First-principles data

When Pb substituting for Si (9-fold site) in α-Ta5Si3 (space group I4/mcm) (8.33% Pb) is calculated with DFT (PBEsol), the density of states N(E) averaged over approximately EF ± 0.4 eV is 0.382 states/eV per atom.
When a Bi-on-Si substitution (next to 2 Co and 2 Ni) in tetragonal Co3NiSi8 (space group P4/mmm) (on 1 of 32 sublattice sites) is calculated with DFT (PBEsol), the substitutional energy is 3.29 eV.
We ran hybrid DFT (HSE06) on the tetragonal La2Sc2Ge2N (100) surface (space group I4/mmm) (10.9 Å thick film) and found that its calculated E_gap is 0.00 eV.
When the monoclinic SnGe4Si (010) surface (space group Cm) (slab thickness 8.2 Å, H-passivated) is calculated with GAM (remark: doubtful: it includes the strain energy of another functional's geometry), the surface formation energy with respect to the bulk and H2 molecules is 0.245 J/m².
We ran DFT (LDA) on an Au-on-Pt substitution in orthorhombic SrPtH4 (space group Immm) (on 1 of 6 sublattice sites) and found that its calculated largest spacing between adjacent energy levels near the Fermi level is 1.373 eV and its calculated gap between the highest occupied and lowest unoccupied levels is 0.000 eV.
We ran DFT (PBEsol) on monoclinic ordered In0.1Ga0.5Al0.4P0.6Sb0.4 (space group C2) and found that its enthalpy of formation is -0.25 eV atom⁻¹.
When monoclinic Cd5PbS6 (space group C2/m) is calculated with DFT (r2SCAN), the effective mass of electrons is 0.27 m₀.
We ran hybrid DFT (HSE06) on the (010) surface of HNiOCl (space group R3m) (6.5 Å film) and found that its calculated E_gap is 4.10 eV.